Computed values

PBEsol run on AsBrNi2 in P-6m2, pressurized to 10 GPa finished: electronic DOS in a window of about ±0.2 eV centered on the Fermi energy = 0.540 states/eV per atom, Fermi velocity averaged over the Fermi surface = 4.256 10⁵ m/s
LAK run on Hf2S6Ti in C2/m, under biaxial strain of -1% in the (001) plane finished: computed min. direct gap = 1.026 eV
HSE06@PBE run on AlO6Y3 in Cm finished: computed E_gap = 5.00 eV
PBE+D3(BJ)+SOC run on In3GaP4 in P-43m, +2.4% biaxial strain in the (111) plane finished: electron effective mass = 0.04 mₑ